First-principles data

With DFT-PBEsol, we obtain for diffusion of the pair of substitutional C and a vacancy on Si sites along the Σ11 (113)[1-10] symmetric tilt grain boundary in fluorite NiSi2 (remark: not checked against measurements; the defect's lowest form includes an antisite, and might come apart) an energy of the defect at the boundary minus that of the same defect in bulk NiSi2 of -1.58 eV.